Calculated properties

TM gives SnPt2SSe5 [P3m1] a density of states within about 0.2 eV of the Fermi level of 0.102 states/eV per atom. hybrid DFT (HSE06) predicts that Pb2AlNbO6 [Fm-3m] (+2.4% strain applied along the [110] axis) has a computed band gap of 3.47 eV. DFT-PBEsol predicts that NbW4CrN6 [P-6m2] (FM) has a bulk modulus of 362 GPa. QSGW gives LiAuF2 [R-3m] a computed smallest direct gap of 4.798 eV. GW (G0W0@r2SCAN) gives MgCdZn4O6 [P3] a computed band gap of 2.52 eV. r2SCAN+D3(BJ) gives Mo3VS2Se6 [Pm] (+2.4% biaxial strain in the (001) plane) a lattice constant a of 5.806 Å, a lattice constant b of 3.347 Å, a lattice constant c of 12.55 Å, a density of 5.970 g/cm³, a mean distance to the nearest neighbour of 2.483 Å and a shortest distance from V to its first shell of neighbours of 2.478 Å. BLYP predicts that Mg6Si2NF [Fm-3m] ((111) biaxial strain, ε = -1.6%) has a volume of 16.3 Å³ per atom. hybrid DFT (HSE06) gives MgLi2SnS4 [P-42m] an energy of formation of -1.14 eV per atom. OFR2 predicts that Ba2Pd3O5 [Cmmm] (P = 5 GPa) has a density of states within about 0.2 eV of the Fermi level of 0.596 states/eV per atom. mBJ gives Pb3ZrTiSnO9 [Cm] (-1.5% biaxial (010) strain at constant perpendicular cell length) a hole mass (harmonic mean over directions) of 0.768 m_e. PET-OMAD-S (machine-learned potential) gives Au2SiSe3 [Cmc21] a volume of 24.7 Å³ per atom. r2SCAN+D3(BJ)-ATM predicts that C2N2O6S2 [C2/c] (P = 6 GPa) has a volume of 10.6 Å³ per atom.